Simulation summary

* ZrSiO4 in I41/amd, F on O's site next to Y on Zr's site, in its lowest form at each charge: HSE06 (remark: the supercell may bias an open shell's anisotropy; a charge isn't stable at this strain; not checked against measurements) CTL (+1/0) referenced to the valence band edge, -2% in-plane biaxial strain on (001) -0.003 eV
* monoclinic zirconium oxide, niobium on the zirconium site complexed with lanthanum on the zirconium site (Nb_Zr–La_Zr), lowest-energy configuration for each charge state: HSE06 (remark: the supercell may bias an open shell's anisotropy; its two charges lie on unlike sites or axes; it may have changed its form; not checked against measurements) CTL (0/-1) referenced to the valence band edge, -2% in-plane biaxial strain on (001) 4.265 eV
* cassiterite (stannic oxide), iron on the tin site (Fe_Sn), lowest-energy configuration for each charge state: HSE06 (remark: the supercell may bias an open shell's anisotropy; it may have changed its form; not checked against measurements) CTL (+1/0) referenced to the valence band edge, -2% in-plane biaxial strain on (001) 0.704 eV